Ni5Ga3 [Cmmm]
functional: r2SCAN
critical temperature for superconductivity with Coulomb parameter μ* = 0.10: 0.00 K
critical temperature for superconductivity with Coulomb parameter μ* = 0.16: 0.00 K

I-WCu2S4
functional: r2SCAN and r2SCAN+rVV10
remark: signs depend on the cell's orientation
r41 Pockels coefficient: -2.89 pm/V
r63 Pockels coefficient: -1.88 pm/V

NdLiP4O12 [No. 15]
functional: r2SCAN
per-axis rms displacement of Li atoms from equilibrium at 298 K: 0.113 Å
per-axis rms displacement of Nd atoms from equilibrium at 298 K: 0.075 Å
per-axis rms displacement of P atoms from equilibrium at 298 K: 0.077 Å
per-axis rms displacement of O atoms from equilibrium at 298 K: 0.102 Å

DyCs2Cl5 [No. 62]
functional: r2SCAN+rVV10
remark: 4f levels left out
energy above hull (E_hull): 0.0 meV atom⁻¹
density: 3.84 g/cm3